Compound; Symmetry; Theory; Real part ε1 of the complex permittivity for 633 nm light; Im(ε) at 633 nm
Sc₂MoRu₅B₂; P4/mbm; r2SCAN; 16; 32
CuCr₂WO₈; Cmmm; r²SCAN+U; 5.8; 4.0
Rh3BiH; Pm-3m; r2SCAN; 23; 69
YbIr2Si2; I4/mmm; r2SCAN; 0.66; 13
Ca₂GeN₂; P4₂/mbc; r2SCAN; 6.7; 1.8
SrAg₂O₃; Pmmn; r2SCAN; 3.0; 3.7
CaScIn₄O₈; R3m; r2SCAN; 2.0; 0.55
Pd₅Pt₂In₂; C2/m; r2SCAN; -8.5; 17
CoCu₃Ga₆; P3m1; r2SCAN; -3.2; 28
ScMo3; Immm; r2SCAN; -4.0; 33
TiVGaC; P6̄m2; r2SCAN; 5.7; 19
SrCa₂Au₃; Cmmm; r2SCAN; -4.5; 3.9
BaMg₂PdAl; P4/mmm; r2SCAN; 8.9; 17
Pd3BiSb2; Cmcm; r2SCAN; -16; 13
Sc₃Ni₄Ge₂Si₂; Immm; r2SCAN; 6.8; 20
Pd₃InSb₂; P2₁/m; r2SCAN; -7.9; 23
Bi₂InS₄; Pbam; r2SCAN; 10; 2.1
Mg₂CuAg; P4/mmm; r2SCAN; -17; 21
LaRhSn5; P4/mmm; r2SCAN; -3.9; 30
ScAl₂Ge; P4/mmm; r2SCAN; -10; 25
Zr₃Pd₂PtZn₃; P6̄2m; r2SCAN; 0.26; 27
ScIrSn; P6̄2m; r2SCAN; 15; 15
Mg4Au2In; R-3m; r2SCAN; -18; 26
LaCu₂Ga; P6₃/mmc; r2SCAN; -6.3; 16